Density: theory against experiment

Ba2CaMgAl2F14 (C2/c). Calculations give 4.33 g/cm³ with r2SCAN+rVV10 and 4.26 g/cm³ with DFT-r2SCAN. In the lab it is 4.26 g/cm³ (usovite, calculated from X-ray cell).

CeSI (Pbca). Calculations give 5.36 g/cm³ with r2SCAN+rVV10 and 5.724 g/cm³ with DFT-PBEsol. Experiment gives 5.31 g/cm³ (α, X-ray density), 5.36 g/cm³ (α, X-ray density) and 5.35 g/cm³ (α, 273 K, direct density measurement).

ThOS (P4/nmm). Calculations give 8.66 g/cm³ with DFT-PBE, 8.68 g/cm³ with DFT-r2SCAN, 8.8 g/cm³ with DFT-HSE06, 8.965 g/cm³ with DFT-PBEsol and 8.75 g/cm³ with rev-vdW-DF2. Measurements give 8.78 g/cm³ (PbFCl type, X-ray density).

stoiberite (Cu5V2O10). Calculations give 4.87 g/cm³ with r2SCANh, 5.02 g/cm³ with r2SCAN+U+rVV10, 4.83 g/cm³ with DFT-r2SCAN and 4.88 g/cm³ with r2SCAN+U. In the lab it is 5 g/cm³ (stoiberite).

InPS4 (I-4). Calculations give 2.91 g/cm³ with DFT-PBE, 3.182 g/cm³ with DFT-PBEsol, 2.98 g/cm³ with DFT-HSE06, 3.04 g/cm³ with DFT-r2SCAN and 2.77 g/cm³ with B3LYP. Experiment gives 3.16 g/cm³ (tetragonal) and 3.177 g/cm³ (tetragonal, calculated from X-ray cell).

PuBe13 (Fm-3c). Calculations give 4.48 g/cm³ with DFT-r2SCAN. Experiment gives 4.35 g/cm³ (NaZn13 type, X-ray density, X-ray diffraction), 4.36 g/cm³ and 4.357 g/cm³ (X-ray density).

SrLu2S4 (Pnma). Calculations give 5.77 g/cm³ with r2SCAN+rVV10, 5.95 g/cm³ with HSE06+D3 and 5.72 g/cm³ with DFT-r2SCAN. In the lab it is 5.84 g/cm³ (CaFe2O4 type, X-ray density).

Dy3CuSnS7 (P63). Calculations give 5.82 g/cm³ with DFT-r2SCAN. In the lab it is 5.9 g/cm³ (hexagonal, calculated from X-ray cell).